Simulation summary

Crystal & Space group & Case & Functional & Theoretical VBM–CBM gap [eV] & experiment \\
\hline
ZrSn2S6 & C2/m & -2.25% biaxial strain in the (001) plane & LDA & 0.66 & - \\
omeiite (OsAs2) & - & - & HSE06@PBE & 1.23 & optical gap = 0.9 eV (300 K, direct) \\